Computed values

We ran r2SCAN+U on the (010) surface of CuNOF4 (Cc) and found that its γ_surf is 0.5 J/m^2.
When the (101) CeAgSe₂ surface (I4₁md) is calculated with r2SCAN meta-GGA (remark: perhaps lowered by a distortion), the γ_surf is 0.4 J/m^2.
We ran r2SCAN+rVV10 on the (001) La₂Th₃ surface (I4/mmm) and found that its γ_surf is 1.0 J/m^2.
When the (11-20) surface of Nb3Mn3ZnSi2 (P-62c) is calculated with r2SCAN meta-GGA, the γ_surf is 2.4 J/m^2.
When the (110) CaPd₃Ti₄O₁₂ surface (Im3̄) is calculated with r2SCAN meta-GGA, the γ_surf is 1.1 J/m^2.
We ran r2SCAN+U on the (100) LiCr₂Re₂F₁₅ surface (C2/c) and found that its γ_surf is 0.6 J/m^2.
When the (001) Ti₂NiB₃ surface (Pmmm) (no spin) is calculated with r2SCAN meta-GGA, the γ_surf is 2.7 J/m^2.
When the (001) CuCoSe₂ surface (P4̄2m) is calculated with r2SCAN meta-GGA, the γ_surf is 0.5 J/m^2.
When the (111) LaCoSi₂ surface (Cmcm) is calculated with r2SCAN meta-GGA, the γ_surf is 1.3 J/m^2.
When the (111) TcMn₂Os surface (P4/mmm) is calculated with r2SCAN meta-GGA, the γ_surf is 2.6 J/m^2.
When the (021) surface of FeCo2B (Pnma) is calculated with r2SCAN meta-GGA, the γ_surf is 2.7 J/m^2.
We ran r2SCAN meta-GGA on the (100) AuZn surface (P2₁3) and found that its γ_surf is 0.8 J/m^2.
We ran r2SCAN+rVV10 on the (011) ZnSnSb₂ surface (Pmma) and found that its γ_surf is 0.6 J/m^2.
We ran r2SCAN meta-GGA on the (110) ZrTi₃CrMn₃Fe₄ surface (Cm) and found that its γ_surf is 2.3 J/m^2.
When the (112) Ba₃SiSe₅ surface (I4/mcm) is calculated with r2SCAN meta-GGA, the γ_surf is 0.5 J/m^2.
We ran r2SCAN meta-GGA on the (001) Hf₃Cr₃Si₃H₂ surface (Pmmn) and found that its γ_surf is 1.8 J/m^2.